DFT (LDA) run on Pb4SSe3 (Pmm2), initial symmetry Pm finished: volume per atom = 26.4 Å³ per atom
rev-vdW-DF2 run on GeIn2S2Te2 (R3m) finished: volume per atom = 25.7 Å³ per atom
revPBE run on CdHgSe2 (P-4m2), (001) in-plane biaxial strain of +1% finished: E(ε) − E(0) = 0.654 meV/atom, average in-plane stress (σxx + σyy)/2 (tensile > 0) = 0.343 GPa
WC run on hafnium monosilicide (Cmmm), in the unit cell of TiSi (remark: without LO-TO splitting) finished: top zone-centre optical mode = 402 cm^-1
DFT-HSE06 run on InYAl2N4 (P-42m) finished: computed energy band gap = 2.49 eV
PET-OMat-S (machine-learned potential) run on Al6P5As (P-4m2), pressurized to 4 GPa finished: volume per atom = 20.3 Å³ per atom
DFT-r2SCAN run on VN (P-6m2), on the lattice of TaN finished: frequency of the lowest Γ-point optical mode (negative values denote imaginary frequencies) = 110.6 cm^-1
DFT-PBE run on CoNi3AgCd3 (P4mm) finished: electronic density of states near the Fermi level (within about 0.2 eV) = 1.069 states/eV per atom, spin polarization around the Fermi energy = -59.31 %, largest atomic spin magnetic moment = 1.709 μB
DFT-r2SCAN run on Ba2CoNiSe4 (P4mm) finished: electronic density of states near the Fermi level (within about 0.2 eV) = 0.573 states/eV per atom, spin polarization around the Fermi energy = -12.95 %, largest atomic spin magnetic moment = 1.740 μB
DFT-PBEsol run on Y2TaNbO8 (C2), (001) in-plane biaxial strain of +2% finished: volume per atom = 12.3 Å³ per atom
DFT-PBEsol run on CoNiF4 (P2_1/c), -0.75% [010] uniaxial strain finished: maximum distance from Ni to its first-shell neighbors = 1.999 angstrom, average lateral strain = 0.317 %
DFT-PBE run on InGaAl2O6 (R3), under biaxial strain of -3% in the (10-10) plane, other dimensions fixed finished: E(ε) − E(0) = 28.05 meV/atom, average in-plane stress (σxx + σyy)/2 (tensile > 0) = -15.28 GPa
GW (G₀W₀@PBE) run on rutile titanium(IV) oxide (P4_2/mnm) finished: computed minimum direct energy gap = 3.114 eV [measured: smallest direct gap 3.2 eV (rutile)]
DFT-r2SCAN run on YGaN2 (P-4m2) finished: me* = 0.24 m0
revPBE run on TaNb7N8 (Fmm2), -3% [001] uniaxial strain (remark: doubtful: the average over energy may be far from the value at the Fermi level itself, and can even change the other way) finished: electronic density of states near the Fermi level (within about 0.4 eV) = 0.107 states/eV per atom
MACE-MPA-0 (machine-learned potential) run on Cd2SeTe (P3m1) finished: elastic stiffness coefficient c44 = 10.48 GPa, νH = 0.343, speed of sound (longitudinal, polycrystalline) = 3.143 km s⁻¹, transverse elastic wave velocity in the polycrystal = 1.537 km s⁻¹, Debye temperature (elastic) = 159.4 K
EAM (force field) run on NiAgCo2 (P4mm) finished: frequency of the lowest Γ-point optical mode (negative values denote imaginary frequencies) = 97.81 cm^-1
DFT-PBE run on InSc3Al2N6 (P3m1) finished: direction-averaged hole mass mh (harmonic mean) = 0.638 m0
AM05 run on HfZrN2 (P-6m2), -0.5% uniaxial strain along [1-100] finished: electronic density of states near the Fermi level (within about 0.2 eV) = 0.271 states/eV per atom
PBE+D3 run on PbHgS2 (R3m) finished: direction-averaged hole mass mh (harmonic mean) = 0.484 m0
rSCAN run on bcc lanthanum metal finished: electronic density of states near the Fermi level (within about 0.2 eV) = 2.608 states/eV per atom, average vF = 3.133 10⁵ m/s
r²SCAN+rVV10 run on In2PAs (R3m), -2.4% biaxial strain in the (0001) plane finished: computed energy band gap = 0.31 eV
WC run on WMoGeSi3 (Amm2) finished: enthalpy of formation = -0.37 eV atom⁻¹
DFT-PBE run on B6P (R-3m) finished: me* = 0.38 m0
PET-OMAD-S (machine-learned potential) run on Ba2SnTiO6 (Fm-3m), +2% biaxial strain in the (001) plane finished: E(ε) − E(0) = 9.665 meV/atom, average in-plane stress (σxx + σyy)/2 (tensile > 0) = 5.610 GPa
MACE-MPA-0 (machine-learned potential) run on PdPt3Ge2Si2 (Pm), +2.4% biaxial strain in the (001) plane finished: E(ε) − E(0) = 10.14 meV/atom, average in-plane stress (σxx + σyy)/2 (tensile > 0) = 4.027 GPa
revTPSS run on HfNbTi2O8 (Pm), +3.6% shear, axes [100] and [010] (remark: doubtful) finished: electronic density of states near the Fermi level (within about 0.4 eV) = 0.312 states/eV per atom, spin polarization around the Fermi energy = 43.54 %
DFT-PBE run on NiHfO3 (R-3), FM spin arrangement finished: volume per atom = 11.4 Å³ per atom
DFT-PBE run on GeSiO4 (Cmmm), +1.5% [100] uniaxial strain finished: frequency of the lowest Γ-point optical mode (negative values denote imaginary frequencies) = 187.2 cm^-1, orientationally averaged electronic relative permittivity εr,∞ = 3.957
DFT-PBEsol run on InAlO3 (P63/mmc), +1.5% biaxial strain in the (0001) plane, other dimensions held finished: direction-averaged hole mass mh (harmonic mean) = 1.423 m0, E(ε) − E(0) = 6.322 meV/atom, average in-plane stress (σxx + σyy)/2 (tensile > 0) = 6.303 GPa
DFT-PBEsol run on PbAl2ZrO6 (I-42m) finished: enthalpy of formation = -2.62 eV atom⁻¹
DFT-PBEsol run on HgZnGaBi2 (P2/m) (remark: doubtful: it includes the strain energy of another functional's geometry) finished: enthalpy of formation = 0.25 eV atom⁻¹